| compound | case | method | remark | result |
|---|---|---|---|---|
| gas-phase reaction AsMe2F → AsMe2 + F | - | CCSD(T)//PBE0-D3(BJ) | - | bond-breaking enthalpy at 298 K 446.3 kJ/mol |
| the gas-phase reaction SeHMe → SeH + Me | - | PBE0-D3(BJ) | - | bond-breaking enthalpy at 298 K 263.4 kJ/mol; entropy of reaction at 298 K and 1 bar 132 J/(mol K) |
| gas-phase reaction Mg(tBu)2 → Mg(tBu) + tBu | - | ωB97M-V//PBE0-D3(BJ) | not checked against measurements | bond-breaking enthalpy at 298 K 191.2 kJ/mol; ΔrG (298 K, 1 bar) 136 kJ/mol; ΔrG (500 K, 1 bar) 97 kJ/mol; ΔrG (700 K, 1 bar) 57 kJ/mol |
| gas-phase reaction SnFCl3 → SnFCl2 + Cl | - | ωB97M-V//PBE0-D3(BJ) | - | bond-breaking enthalpy at 298 K 349.9 kJ/mol; ΔrG (298 K, 1 bar) 306 kJ/mol; ΔrG (500 K, 1 bar) 276 kJ/mol; ΔrG (700 K, 1 bar) 246 kJ/mol |
| gas-phase reaction VH4 → VH3 + H | - | r2SCAN-D4//PBE0-D3(BJ) | not checked against measurements | bond-breaking enthalpy at 298 K 178.4 kJ/mol |
| gas-phase reaction GeCl2(PMe3) → GeCl2 + PMe3 | - | CCSD(T)//PBE0-D3(BJ) | not checked against measurements | bond-breaking enthalpy at 298 K 102.6 kJ/mol |
| gas-phase reaction SiH3Me → SiH3 + Me | - | ωB97M-V//PBE0-D3(BJ) | - | bond-breaking enthalpy at 298 K 377.2 kJ/mol; ΔrG (298 K, 1 bar) 331 kJ/mol; ΔrG (500 K, 1 bar) 298 kJ/mol; ΔrG (700 K, 1 bar) 266 kJ/mol |
| gas-phase reaction InMe → In + Me | - | PBE0-D3(BJ) | not checked against measurements; spin-orbit coupling is treated only roughly | bond-breaking enthalpy at 298 K 211.2 kJ/mol; entropy of reaction at 298 K and 1 bar 109 J/(mol K) |
| gas-phase reaction In(NMe2)2(OH) → In(NMe2)(OH) + NMe2 | - | ωB97M(2)//PBE0-D3(BJ) | not checked against measurements | bond-breaking enthalpy at 298 K 234.5 kJ/mol |
| the gas-phase reaction Mg(hmds)2 → Mg(hmds) + hmds | hmds: bis(trimethylsilyl)amido | ωB97M-V//PBE0-D3(BJ) | not checked against measurements | bond-breaking enthalpy at 298 K 420.1 kJ/mol; ΔrG (298 K, 1 bar) 367 kJ/mol; ΔrG (500 K, 1 bar) 326 kJ/mol; ΔrG (700 K, 1 bar) 285 kJ/mol |
| gas-phase reaction Se(OiPr)2 → Se(OiPr) + OiPr | - | PBE0-D3(BJ) | not checked against measurements | bond-breaking enthalpy at 298 K 234.3 kJ/mol; entropy of reaction at 298 K and 1 bar 201 J/(mol K) |
| gas-phase reaction Ga(EtCp) → Ga + EtCp | - | ωB97M(2)//PBE0-D3(BJ) | not checked against measurements | bond-breaking enthalpy at 298 K 354.9 kJ/mol |
| gas-phase reaction Ru(CO)4(thf) → Ru(CO)3(thf) + CO | thf: tetrahydrofuran | CCSD(T)//PBE0-D3(BJ) | - | bond-breaking enthalpy at 298 K 94.5 kJ/mol |
| the gas-phase reaction SiCl3(acac) → SiCl2(acac) + Cl | acac: acetylacetonato | ωB97M-V//PBE0-D3(BJ) | - | bond-breaking enthalpy at 298 K 286.5 kJ/mol; ΔrG (298 K, 1 bar) 248 kJ/mol; ΔrG (500 K, 1 bar) 219 kJ/mol; ΔrG (700 K, 1 bar) 191 kJ/mol |
| gas-phase reaction Ta(NtBu)Br3 → Ta(NtBu)Br2 + Br | - | ωB97M-V//PBE0-D3(BJ) | - | bond-breaking enthalpy at 298 K 394.5 kJ/mol; ΔrG (298 K, 1 bar) 350 kJ/mol; ΔrG (500 K, 1 bar) 318 kJ/mol; ΔrG (700 K, 1 bar) 287 kJ/mol |
| gas-phase reaction NbCl4(NMe2) → NbCl4 + NMe2 | - | CCSD(T)//PBE0-D3(BJ) | not checked against measurements | bond-breaking enthalpy at 298 K 254.6 kJ/mol |
| gas-phase reaction TiCp2(NMe2)2 → TiCp2(NMe2) + NMe2 | - | ωB97M(2)//PBE0-D3(BJ) | not checked against measurements | bond-breaking enthalpy at 298 K 198.4 kJ/mol |
| gas-phase reaction ReCl4 → ReCl3 + Cl | - | CCSD(T)//PBE0-D3(BJ) | a ground state's spin is unsure | bond-breaking enthalpy at 298 K 298.6 kJ/mol |
| gas-phase reaction Mo(NtBu)2I2 → Mo(NtBu)2I + I | - | ωB97M-V//PBE0-D3(BJ) | - | bond-breaking enthalpy at 298 K 266.0 kJ/mol; ΔrG (298 K, 1 bar) 221 kJ/mol; ΔrG (500 K, 1 bar) 189 kJ/mol; ΔrG (700 K, 1 bar) 158 kJ/mol |
| gas-phase reaction SiMe2(OH)2 → SiMe(OH)2 + Me | - | ωB97M(2)//PBE0-D3(BJ) | - | bond-breaking enthalpy at 298 K 404.1 kJ/mol |
| gas-phase reaction SnH3Cl → SnH2Cl + H | - | r2SCAN-D4//PBE0-D3(BJ) | - | bond-breaking enthalpy at 298 K 298.3 kJ/mol |
| gas-phase reaction Co(SiCl3)(CO)4 → Co(CO)4 + SiCl3 | - | ωB97M-V//PBE0-D3(BJ) | not checked against measurements | bond-breaking enthalpy at 298 K 248.2 kJ/mol; ΔrG (298 K, 1 bar) 186 kJ/mol; ΔrG (500 K, 1 bar) 142 kJ/mol; ΔrG (700 K, 1 bar) 98 kJ/mol |
| the gas-phase reaction ZnH(hmds) → ZnH + hmds | hmds: bis(trimethylsilyl)amido | ωB97M(2)//PBE0-D3(BJ) | not checked against measurements | bond-breaking enthalpy at 298 K 407.6 kJ/mol |
| gas-phase reaction SnH2(AsH3) → SnH2 + AsH3 | - | r2SCAN-D4//PBE0-D3(BJ) | not checked against measurements | bond-breaking enthalpy at 298 K 60.0 kJ/mol |